- H-elimination step cyclo[C(CH2CH2)CH(O)CHCHCHCH]* → cyclo[C(CHCH2)CH(O)CHCHCHCH]* + H* on an Ru(10-15) slab: rev-vdW-DF2 C-H bond length in the transition state (breaking bond) 1.49 Å, imaginary frequency of the transition state (magnitude, rigid slab) 866 cm⁻¹, q_ads(TS), net Bader charge -1.14 e, zero-point energy correction to the forward activation energy -0.19 eV